Calculated properties

When CO on (010)-oriented ScSi with a mixed Sc/Si terminating layer (crystal axes chosen so that c < a < b) is calculated with rev-vdW-DF2 (remark: the program warned about an electronic state), the nearest surface Sc distance from adsorbate C is 2.16 Å, the nearest surface Sc distance from adsorbate O is 2.16 Å and the C–O bond length in the adsorbate is 1.24 Å.
We ran rev-vdW-DF2 on Al(N(CH₃)₂)2(acetylacetonate) adsorbed on Al₃Sc(111) with mixed Al–Sc termination (acac: acetylacetonate) and found that its nearest surface Sc distance from adsorbate C is 2.63 Å, its nearest surface Sc distance from adsorbate H is 2.22 Å, its nearest surface Al distance from adsorbate C is 2.43 Å, its nearest surface Al distance from adsorbate O is 1.92 Å, its nearest surface Sc distance from adsorbate N is 2.35 Å and its maximum C-C bond length within the adsorbate is 1.51 Å.